ilmenite-type ZnTiO3 [R-3], +1% uniaxial strain along [0001], other dimensions held by LDA → directional harmonic mean hole mass ⟨1/m$_h$*⟩⁻¹ 1.411 m0
C$_{12}$H$_{30}$I$_4$N$_2$ [C2/m], under 3 GPa pressure by r2SCAN (remark: doubtful) → directional harmonic mean hole mass ⟨1/m$_h$*⟩⁻¹ 3.090 m0
SrTaSbO$_6$ [P312] by BLYP → directional harmonic mean hole mass ⟨1/m$_h$*⟩⁻¹ 4.015 m0
Pb$_5$ZnSe$_6$ [C2/m], +2% [001] uniaxial strain by r2SCAN (remark: doubtful) → directional harmonic mean hole mass ⟨1/m$_h$*⟩⁻¹ 0.324 m0
Li$_2$CdTe$_2$ [P2$_1$/m], under 1.5 GPa pressure by PBEsol → directional harmonic mean hole mass ⟨1/m$_h$*⟩⁻¹ 0.330 m0
LiLa$_2$TaO$_6$ [P2$_1$/c], under 3 GPa pressure by r2SCAN (remark: doubtful) → directional harmonic mean hole mass ⟨1/m$_h$*⟩⁻¹ 1.494 m0
AgAlHBr$_3$ [P1] by MS2 → directional harmonic mean hole mass ⟨1/m$_h$*⟩⁻¹ 1.633 m0
BaPtO3 [P63/mmc], on the lattice of BaNiO3 by TPSS (remark: doubtful: the gap is so narrow that the bands may be inverted) → directional harmonic mean hole mass ⟨1/m$_h$*⟩⁻¹ 0.758 m0
cubic NaBaTiBiO6 [F-43m], -0.5% biaxial strain parallel to (001) by r2SCAN (remark: doubtful) → directional harmonic mean hole mass ⟨1/m$_h$*⟩⁻¹ 1.326 m0
Cs5AuO2Se [P4/mmm] by LAK (remark: doubtful) → directional harmonic mean hole mass ⟨1/m$_h$*⟩⁻¹ 1.958 m0
K$_3$VTe$_4$ [I$\bar{4}$3m] by PBEsol → directional harmonic mean hole mass ⟨1/m$_h$*⟩⁻¹ 0.525 m0, elastic tensor component C$_{11}$ 28.61 GPa, elastic tensor component C$_{12}$ 6.76 GPa, elastic tensor component C$_{44}$ -2.17 GPa
HfSi2O6 [C222], at 10 GPa by r2SCAN (remark: doubtful) → directional harmonic mean hole mass ⟨1/m$_h$*⟩⁻¹ 1.609 m0